r2SCAN+rVV10 predicts that Tl2PbCeI8 (space group P2/m) has a calculated smallest direct gap of 0.36 eV and a calculated energy gap including spin-orbit interaction of 0.29 eV.
HSE06 hybrid DFT gives Hf(SeO3)2 (space group R3) a calculated smallest direct gap of 5.74 eV, a calculated energy gap including spin-orbit interaction of 5.14 eV and a calculated minimum direct band gap with spin-orbit coupling of 5.62 eV.
HSE06 hybrid DFT predicts that 9R-BaRuO3 (space group R-3m) has a calculated smallest direct gap of 1.54 eV.
HSE06 hybrid DFT predicts that Ni(BF4)F (space group C2/c) has a calculated smallest direct gap of 5.81 eV.
GW (G₀W₀@r2SCAN) gives Ag2Ti4O9 (space group C2/m) a calculated smallest direct gap of 3.49 eV, a VBM quasiparticle weight Z of 0.74, a CBM quasiparticle weight Z of 0.73, a calculated energy gap including spin-orbit interaction of 3.45 eV and a calculated minimum direct band gap with spin-orbit coupling of 3.47 eV.
HSE06 hybrid DFT predicts that K2PdTeS (space group Imm2) has a calculated smallest direct gap of 2.31 eV, a calculated energy gap including spin-orbit interaction of 1.35 eV and a calculated minimum direct band gap with spin-orbit coupling of 2.18 eV.
HSE06 hybrid DFT predicts that NaCu2NpCl8 (space group P-1) has a calculated smallest direct gap of 1.01 eV.
HSE06 hybrid DFT predicts that Na2SrBr4 (space group Imma) has a calculated smallest direct gap of 5.48 eV, a calculated energy gap including spin-orbit interaction of 5.35 eV and a calculated minimum direct band gap with spin-orbit coupling of 5.35 eV.
HSE06 hybrid DFT predicts that C13H19F2NO5 (space group P-1) has a calculated smallest direct gap of 4.27 eV and a calculated energy gap including spin-orbit interaction of 4.24 eV.
HSE06 hybrid DFT gives Na3Ho2ScTe6 (space group C2/m) (remark: 4f levels left out) a calculated smallest direct gap of 2.38 eV, a calculated energy gap including spin-orbit interaction of 1.35 eV and a calculated minimum direct band gap with spin-orbit coupling of 2.08 eV.
HSE06 hybrid DFT gives C16H12CoN6S2 (space group C2/c) a calculated smallest direct gap of 3.33 eV.
HSE06 hybrid DFT gives K3NpBr6 (space group P2_1/c) a calculated smallest direct gap of 3.81 eV.
r2SCAN meta-GGA predicts that Cu10Fe2Sb4S13 (space group I-42m) has a calculated smallest direct gap of 0.46 eV and a calculated energy gap including spin-orbit interaction of 0.32 eV.
HSE06 hybrid DFT gives RbMgCo2Br8 (space group P-1) a calculated smallest direct gap of 0.42 eV.
HSE06 hybrid DFT predicts that Li3Y3VS8 (space group R-3m) has a calculated smallest direct gap of 1.64 eV.
HSE06 hybrid DFT predicts that BaAg2GeTeS3 (space group P1) has a calculated smallest direct gap of 1.31 eV, a calculated energy gap including spin-orbit interaction of 1.30 eV and a calculated minimum direct band gap with spin-orbit coupling of 1.30 eV.
HSE06 hybrid DFT gives K4ZnP2 (space group R-3m) a calculated smallest direct gap of 1.76 eV and a calculated energy gap including spin-orbit interaction of 1.69 eV.
r2SCAN meta-GGA predicts that ZnInON (space group Pmc2_1) has a calculated smallest direct gap of 0.22 eV.
HSE06 hybrid DFT predicts that RbUBr6 (space group R-3) has a calculated smallest direct gap of 2.86 eV.
HSE06 hybrid DFT predicts that CsMn2P6O18 (space group P-1) has a calculated smallest direct gap of 1.73 eV.
HSE06 hybrid DFT predicts that Tl2NdSmSe4 (space group P2/m) (remark: 4f levels left out) has a calculated smallest direct gap of 1.75 eV, a calculated energy gap including spin-orbit interaction of 1.58 eV and a calculated minimum direct band gap with spin-orbit coupling of 1.71 eV.
r2SCAN meta-GGA gives Hf2ON2 (space group P2/c) a calculated smallest direct gap of 2.49 eV and a calculated energy gap including spin-orbit interaction of 2.47 eV.
HSE06 hybrid DFT predicts that YAuTe2 (space group Cm) has a calculated smallest direct gap of 1.08 eV, a calculated energy gap including spin-orbit interaction of 0.92 eV and a calculated minimum direct band gap with spin-orbit coupling of 0.94 eV.
HSE06 hybrid DFT predicts that Mn2Fe3Nb(PO4)6 (space group R3) has a calculated smallest direct gap of 3.42 eV.